First-principles data

Calculations on Ta14NbRh (Cmmm) with DFT-r2SCAN yield a bulk modulus of 207 GPa.

With DFT-r2SCAN, we obtain for Be$_4$CaCN$_2$ (No. 123) a bulk modulus of 167 GPa.

With DFT-r2SCAN, we obtain for HfNbMn2 (I4/mmm) a bulk modulus of 116 GPa.

With DFT-r2SCAN, we obtain for intermetallic Li$_4$NiCu$_{22}$ (No. 216) a bulk modulus of 130 GPa.

Calculations on intermetallic Pt$_2$NiIn (No. 139) with DFT-r2SCAN yield a bulk modulus of 193 GPa.

With DFT-r2SCAN, we obtain for FeB2 (P21/m) a bulk modulus of 267 GPa.

With DFT-r2SCAN, we obtain for barium magnesium oxide (BaMg$_2$O$_3$) (No. 71) a bulk modulus of 117 GPa.

Calculations on Ni3Fe6TeO15 (R3c) with r²SCAN+U yield a bulk modulus of 198 GPa.

Calculations on CoNi3Si4 (Pm) with DFT-r2SCAN yield a bulk modulus of 190 GPa.

Calculations on ZrSi$_2$N$_4$ (No. 164) with DFT-r2SCAN yield a bulk modulus of 99 GPa.

Calculations on BNO4 (P21) with r²SCAN+rVV10 yield a bulk modulus of 15 GPa.

With DFT-r2SCAN, we obtain for cobalt beryllium oxide (CoBe$_3$O) (No. 115) a bulk modulus of 160 GPa.

Calculations on orthorhombic antiperovskite Ca$_3$AsN with DFT-r2SCAN yield a bulk modulus of 65 GPa.

Calculations on silver bismuth oxide (AgBiO$_3$) (No. 148) with r²SCAN+rVV10 yield a bulk modulus of 93 GPa.

With DFT-r2SCAN, we obtain for zinc aluminum selenide (ZnAl$_2$Se$_4$) (No. 82) a bulk modulus of 45 GPa. In the lab, it shows a bulk modulus of 43.7 GPa (defect chalcopyrite, second-order Birch-Murnaghan fit, high-pressure X-ray diffraction).

With DFT-r2SCAN, we obtain for zirconium nickel aluminum silicide (Zr$_9$Ni$_9$Al$_2$Si$_7$) (No. 187) a bulk modulus of 162 GPa.

Calculations on GaFe$_3$O$_4$F$_4$ (No. 6) with r²SCAN+U yield a bulk modulus of 150 GPa.

With DFT-r2SCAN, we obtain for iron beryllium aluminum silicide (Fe$_8$Be$_8$AlSi$_7$) (No. 107) a bulk modulus of 210 GPa.

Calculations on Au3F8 (P21/c) with r²SCAN+rVV10 yield a bulk modulus of 33 GPa.

With DFT-r2SCAN, we obtain for ScPS4 (P21/c) a bulk modulus of 10 GPa.

Calculations on zinc beryllium nitride (Zn$_2$BeN$_2$) (No. 194) with DFT-r2SCAN yield a bulk modulus of 168 GPa.

With DFT-r2SCAN, we obtain for intermetallic Ti$_4$NbAl (No. 51) a bulk modulus of 128 GPa.

With DFT-r2SCAN, we obtain for barium vanadium chromium arsenide (Ba$_2$V$_3$CrAs$_4$) (No. 132) a bulk modulus of 58 GPa.

With r²SCAN+U, we obtain for VMgSiO$_4$ (No. 74) a bulk modulus of 196 GPa.

With r²SCAN+U, we obtain for BaCuInF7 (C2/c) a bulk modulus of 54 GPa.

Calculations on SnCr$_2$TiZrGe (No. 26) with DFT-r2SCAN yield a bulk modulus of 103 GPa.

With r²SCAN+rVV10, we obtain for B$_{14}$Se$_5$ (No. 8) a bulk modulus of 89 GPa.

Calculations on barium cobalt nitride (Ba$_2$CoN) (No. 140) with DFT-r2SCAN yield a bulk modulus of 45 GPa.

Calculations on chromium niobium tungsten oxide (Cr$_3$Nb$_2$WO$_{12}$) (No. 109) with r²SCAN+U yield a bulk modulus of 230 GPa.

With DFT-r2SCAN, we obtain for intermetallic Ti$_2$Fe$_3$Al (No. 194) a bulk modulus of 140 GPa.

Calculations on ZnScPS (No. 156) with r²SCAN+rVV10 yield a bulk modulus of 90 GPa.

Calculations on Ca2MoO4 (Fd-3m) with DFT-r2SCAN yield a bulk modulus of 129 GPa.